Computed values

* Al₃Hf₂C₄ (P6₃/mmc): r²SCAN position of the reflectivity dip 520 nm, minimum reflectance of the dip 32 %
* PtPdTi₂ (Cmmm): r²SCAN position of the reflectivity dip 400 nm, minimum reflectance of the dip 45 %
* In₃ZnRh₂Mg₃ (P6̄2m): r²SCAN position of the reflectivity dip 520 nm, minimum reflectance of the dip 53 %
* SnBiTe₂ (Cmcm): r2SCAN+rVV10 position of the reflectivity dip 670 nm, minimum reflectance of the dip 64 %